First-principles data

Within transition-state theory on rev-vdW-DF2//r²SCAN+rVV10 (no better than guessing on published processes), the initial uptake of PH3 with no inhibitor on Si(110), with one H on each top Si atom versus amorphous SiO2 with 4.1 OH per nm² (10 Pa precursor partial pressure) (remark: this method missed its lab check on sticking probabilities; first steps on ideal surfaces, not a film's selectivity; one patch of a glass that a learned potential made; the limits are for a further step that takes 1 s or no time; the slab has a lower form; this approach missed its lab check on selectivity) is found to have a lower limit of log10 of the uptake rate on H-terminated Si(110) over that on SiO2 (400 °C) of 0.3, a lower limit of log10 of the uptake rate on H-terminated Si(110) over that on SiO2 (500 °C) of 0.3, a lower limit of log10 of the uptake rate on H-terminated Si(110) over that on SiO2 (600 °C) of 0.4, a upper limit of log10 of the uptake rate on H-terminated Si(110) over that on SiO2 (400 °C) of 5.9, a upper limit of log10 of the uptake rate on H-terminated Si(110) over that on SiO2 (500 °C) of 5.3 and a upper limit of log10 of the uptake rate on H-terminated Si(110) over that on SiO2 (600 °C) of 4.9.